First-principles data

## dissociative (e,2e) reaction of gas-phase GeH<sub>2</sub>Cl<sub>2</sub> leading to neutral GeH<sub>2</sub>Cl and the Cl⁺ ion
B2GP-PLYP-D3(BJ)//ωB97X-D3(BJ) results
remark: not checked against measurements
thermochemical threshold energy at 0 K: 16.94 eV

## gas-phase dipolar dissociation e⁻ + Ir(CO)(PF<sub>3</sub>) → Ir(PF<sub>3</sub>)⁻ + CO⁺ + e⁻
B2GP-PLYP-D3(BJ)//ωB97X-D3(BJ) results
remark: not checked against measurements; includes a large, rough spin-orbit shift; a ground state's spin is unsure
thermochemical threshold energy at 0 K: 14.65 eV

## the gas-phase ion-pair formation e⁻ + Ru(acac)(CO)2 → Ru(acac)(CO)⁻ + CO⁺ + e⁻, acac: acetylacetonato
B2GP-PLYP-D3(BJ)//ωB97X-D3(BJ) results
remark: not checked against measurements; a ground state's spin is unsure
thermochemical threshold energy at 0 K: 15.12 eV

## the gas-phase dissociative electron attachment e⁻ + Ti(SH)2 → Ti(SH)⁻ + SH
PBE0-D3(BJ)//ωB97X-D3(BJ) results
remark: not checked against measurements
thermochemical threshold energy at 0 K: 2.78 eV

## gas-phase ion-pair formation e⁻ + BMe2(OSiH3) → BMe2⁺ + SiH3O⁻ + e⁻
B2GP-PLYP-D3(BJ)//ωB97X-D3(BJ) results
remark: not checked against measurements
thermochemical threshold energy at 0 K: 9.22 eV

## gas-phase dissociative electron attachment e⁻ + SiF4(NMe3) → SiF3(NMe3)⁻ (as loosely held pieces) + F
B2GP-PLYP-D3(BJ)//ωB97X-D3(BJ) results
remark: not checked against measurements
thermochemical threshold energy at 0 K: 4.91 eV

## O-atom loss on electron ionization of gaseous MnO(OH)<sub>2</sub> (products: Mn(OH)<sub>2</sub>⁺ + O + 2 e⁻)
PBE0-D3(BJ)//ωB97X-D3(BJ) results
remark: not checked against measurements
thermochemical threshold energy at 0 K: 12.15 eV

## gas-phase ion-pair formation e⁻ + HfCp2F → HfCpF⁺ + Cp⁻ + e⁻
ωB97M-V//ωB97X-D3(BJ) results
remark: not checked against measurements
thermochemical threshold energy at 0 K: 9.21 eV

## gas-phase dissociative electron attachment e⁻ + Mo(NtBu)2(NMe2)2 → Mo(NtBu)2(NMe2)⁻ + NMe2
r2SCAN-D4//ωB97X-D3(BJ) results
remark: not checked against measurements
thermochemical threshold energy at 0 K: 2.09 eV

## the gas-phase dissociative ionization e⁻ + SnCl2I2 → SnClI2 + Cl⁺ + 2 e⁻
B2GP-PLYP-D3(BJ)//ωB97X-D3(BJ) results
remark: not checked against measurements
thermochemical threshold energy at 0 K: 16.25 eV

## the gas-phase dissociative electron attachment e⁻ + CH2(SiH3)2 → SiH3CH2SiH2⁻ + H, parent molecule: 1,3-disilapropane
PBE0-D3(BJ)//ωB97X-D3(BJ) results
remark: not checked against measurements
thermochemical threshold energy at 0 K: 2.35 eV

## gas-phase dissociative ionization e⁻ + SnCl3(NMe2) → SnCl2(NMe2) + Cl⁺ + 2 e⁻
r2SCAN-D4//ωB97X-D3(BJ) results
remark: not checked against measurements
thermochemical threshold energy at 0 K: 16.12 eV